Simulation summary

orthorhombic Y2InAl2 (space group Cmmm, no. 65) by r2SCAN meta-GGA -> unscreened free-carrier plasma energy ħω_p 3.54 eV, lowest principal unscreened plasma frequency 3.13 eV, lowest plasmon energy ħω_pl 13.65 eV, solar absorptance of an opaque sample 45 %, VLT (10 nm film) 22 %, width of the energy range where the principal components of Re ε differ in sign 0.00 eV
SrTi2F11 (space group P-1) by HSE06 hybrid DFT -> calculated band-gap energy 3.5 eV